Computed values

1. V₄ReMo₃ in Fmmm: OFR2 D(E) averaged from about 0.2 eV below to about 0.2 eV above EF 0.672 states/eV per atom
2. CuGaSe2 in P3m1: r²SCAN+SOC D(E) averaged from about 0.2 eV below to about 0.2 eV above EF 0.132 states/eV per atom
3. InSH in P6̄m2, constrained to the LaSH lattice: rSCAN D(E) averaged from about 0.2 eV below to about 0.2 eV above EF 0.437 states/eV per atom, average Fermi velocity 4.526 10⁵ m/s
4. AuCd-type MoPt, uniaxially strained by +0.5% along [001]: LAK D(E) averaged from about 0.2 eV below to about 0.2 eV above EF 0.583 states/eV per atom, average Fermi velocity 4.440 10⁵ m/s, energy difference ΔE with respect to the unstrained lattice 0.430 meV atom⁻¹, uniaxial stress σ (positive in tension) 1.960 GPa
5. Bi₂AsS in R3̄m: DFT-PBEsol D(E) averaged from about 0.2 eV below to about 0.2 eV above EF 0.456 states/eV per atom, average Fermi velocity 8.961 10⁵ m/s, elastic modulus C11 88.21 GPa, elastic modulus C12 49.36 GPa, elastic modulus C13 63.62 GPa, elastic modulus C33 113.5 GPa
6. BaPd2Sn2 in C2/m: optB88-vdW D(E) averaged from about 0.2 eV below to about 0.2 eV above EF 0.546 states/eV per atom
7. Ni₂AuSn₂ in P3m1, under an applied pressure of 3 GPa: HSE12 D(E) averaged from about 0.2 eV below to about 0.2 eV above EF 0.262 states/eV per atom
8. YbHgSn in P6₃mc, biaxially strained by +2% in the (0001) plane: hybrid DFT (HSE06) (remark: doubtful) D(E) averaged from about 0.2 eV below to about 0.2 eV above EF 0.129 states/eV per atom
9. MgAl₅ in P6̄m2: DFT-PBEsol D(E) averaged from about 0.2 eV below to about 0.2 eV above EF 0.432 states/eV per atom, direction-averaged ωp 9.560 eV, intraband plasma energy for polarisation parallel to the basal plane 9.591 eV, intraband plasma energy for polarisation parallel to the c axis 9.498 eV, orientationally averaged ρλ figure of merit 6.901 10⁻¹⁶ Ω m², basal-plane ρλ 6.705 10⁻¹⁶ Ω m²
10. NbW₂ in Cmme: LAK D(E) averaged from about 0.2 eV below to about 0.2 eV above EF 0.468 states/eV per atom
11. V₄Cr in R3̄m: DFT (LDA) D(E) averaged from about 0.2 eV below to about 0.2 eV above EF 1.394 states/eV per atom
12. W₅TaAl₂ in P4̄m2: mBEEF D(E) averaged from about 0.2 eV below to about 0.2 eV above EF 0.282 states/eV per atom
13. Ta₂Ru in P4/mmm: AM05 D(E) averaged from about 0.2 eV below to about 0.2 eV above EF 0.820 states/eV per atom
14. ScY₃Ag₂ in P4/mmm: rSCAN D(E) averaged from about 0.2 eV below to about 0.2 eV above EF 0.951 states/eV per atom
15. Ta₂NbTi₃C₃ in P3m1, constrained to the Ta₂NbMo₃C₃ lattice: r²SCAN+D3(BJ)-ATM D(E) averaged from about 0.2 eV below to about 0.2 eV above EF 0.897 states/eV per atom
16. CdScS₂ in R3̄m: SCAN D(E) averaged from about 0.2 eV below to about 0.2 eV above EF 0.691 states/eV per atom, average Fermi velocity 2.972 10⁵ m/s
17. Sc₃Pd₂Ni in P4/mmm, uniaxially strained by -1% along [110]: DFT (r2SCAN) D(E) averaged from about 0.2 eV below to about 0.2 eV above EF 0.579 states/eV per atom, energy difference ΔE with respect to the unstrained lattice 0.472 meV atom⁻¹, uniaxial stress σ (positive in tension) -1.148 GPa
18. V2AlC MAX phase in P63/mmc, -0.5% biaxial strain in the (11-20) plane: hybrid DFT (HSE06) D(E) averaged from about 0.2 eV below to about 0.2 eV above EF 0.414 states/eV per atom, energy difference ΔE with respect to the unstrained lattice 0.766 meV atom⁻¹, mean biaxial stress (tension positive) -2.151 GPa
19. MnAg₂ in P4/nmm, constrained to the TiAg₂ lattice: PBEsol+SOC D(E) averaged from about 0.2 eV below to about 0.2 eV above EF 0.438 states/eV per atom, maximum local spin moment 3.333 μ_B, highest atom-resolved orbital moment mL in absolute value 0.003 μ_B
20. Fe2RuZn3 in P4/mmm: DFT-PBEsol D(E) averaged from about 0.2 eV below to about 0.2 eV above EF 0.715 states/eV per atom, electron spin polarization in an energy window around EF -48.90 %, elastic modulus C11 156.0 GPa, elastic modulus C12 175.8 GPa, elastic modulus C13 142.2 GPa, elastic modulus C33 257.2 GPa
21. AgCuSn₂ in P4/mmm: r²SCAN+SOC D(E) averaged from about 0.2 eV below to about 0.2 eV above EF 0.314 states/eV per atom, average Fermi velocity 10.03 10⁵ m/s
22. YZrInGa in P4mm, constrained to the ScZrInGa lattice: optB88-vdW D(E) averaged from about 0.2 eV below to about 0.2 eV above EF 0.869 states/eV per atom
23. BaCaPtGa in R3m: WC D(E) averaged from about 0.2 eV below to about 0.2 eV above EF 0.916 states/eV per atom
24. ScZrSi₂Bi₂ in P4mm: WC D(E) averaged from about 0.2 eV below to about 0.2 eV above EF 0.473 states/eV per atom